Relaxed structures from a DFT study of the reaction Si-H* + Co(iPr-amd)2 → Si-Co(iPr-amd)* + HiPr-amd (ligand exchange on a hydrogen-ended surface; iPr-amd = N,N'-diisopropylacetamidinato) on Si(100)-(2×1), with one H on each dimer atom

They can include metastable forms and reference structures, such as a clean host or a free molecule. Learned potentials proposed many of the starting structures, and made any amorphous part.

A slab (C8CoH40N2Si56, net moment 3 μB), relaxed in r2SCAN+rVV10 with the first 32 atoms held:
107
Lattice="10.8715 0 0 0 10.8715 0 0 0 30" pbc="T T F"
H 0.806 0.806 6.006
H 6.239 0.804 6
H 1.912 1.912 6.006
H 7.35 1.914 6
H 3.524 3.524 6.006
H 8.957 3.522 6
H 4.63 4.63 6.006
H 10.068 4.632 6
H 0.804 6.239 6
H 6.242 6.242 6.006
H 7.348 7.348 6.006
H 1.914 7.35 6
H 3.522 8.957 6
H 8.959 8.959 6.006
H 4.632 10.068 6
H 10.066 10.066 6.006
Si 0 0 6.928
Si 5.436 0 6.928
Si 2.718 2.718 6.928
Si 8.154 2.718 6.928
Si 0 5.436 6.928
Si 5.436 5.436 6.928
Si 2.718 8.154 6.928
Si 8.154 8.154 6.928
Si 4.077 1.359 8.287
Si 9.513 1.359 8.287
Si 1.359 4.077 8.287
Si 6.795 4.077 8.287
Si 4.077 6.795 8.287
Si 9.513 6.795 8.287
Si 1.359 9.513 8.287
Si 6.795 9.513 8.287
Si 8.132 0.025 9.647
Si 5.462 2.693 9.644
Si 10.848 2.737 9.641
Si 8.175 5.412 9.644
Si 2.696 5.462 9.643
Si 0.019 8.136 9.645
Si 5.41 8.177 9.64
Si 2.747 10.846 9.644
Si 1.359 1.354 10.912
Si 4.082 4.081 10.913
Si 6.788 6.796 10.914
Si 9.513 9.518 10.927
Si 6.796 1.359 11.091
Si 9.506 4.065 11.08
Si 1.36 6.801 11.08
Si 4.088 9.515 11.088
Si 0.006 0.003 12.245
Si 2.716 2.723 12.214
Si 5.439 5.433 12.238
Si 8.13 8.169 12.227
Si 8.157 2.708 12.5
Si 10.864 5.433 12.46
Si 2.724 8.16 12.483
Si 5.449 10.868 12.502
Si 9.578 1.252 13.743
Si 3.993 1.442 13.706
Si 1.427 4.005 13.699
Si 6.716 4.147 13.741
Si 4.153 6.722 13.723
Si 9.414 6.862 13.676
Si 1.295 9.589 13.737
Si 6.892 9.446 13.768
Si 2.209 0.531 14.94
Si 0.499 2.225 14.923
Si 4.899 3.232 14.933
Si 3.204 4.937 14.927
Si 7.647 5.952 14.935
Si 5.938 7.647 14.949
Si 10.331 8.658 14.874
Si 8.648 10.385 15.049
H 10.665 8.171 16.249
H 2.619 0.205 16.34
H 0.16 2.642 16.317
H 5.22 2.847 16.338
H 2.821 5.307 16.325
H 8.062 5.604 16.329
H 8.172 2.54 16.416
H 5.56 8.004 16.352
H 1.973 8.874 16.951
Co 9.421 10.365 17.248
C 7.824 2.612 17.449
H 7.097 1.813 17.613
H 7.321 3.57 17.577
C 1.837 8.606 17.999
H 1.067 7.834 18.056
H 9.717 3.255 18.189
N 9.578 1.163 18.255
C 8.98 2.474 18.424
H 2.772 8.182 18.369
N 0.221 10.431 18.352
C 10.812 0.836 18.635
H 1.796 1.864 18.559
C 1.447 9.811 18.839
H 2.27 10.537 18.781
C 0.931 1.794 19.223
H 0.508 2.786 19.346
C 8.5 2.662 19.863
H 8.056 3.65 19.995
H 7.747 1.908 20.101
H 1.293 1.443 20.19
C 1.272 9.387 20.3
H 0.488 8.63 20.369
H 9.321 2.555 20.575
H 2.198 8.962 20.693
H 0.983 10.226 20.935
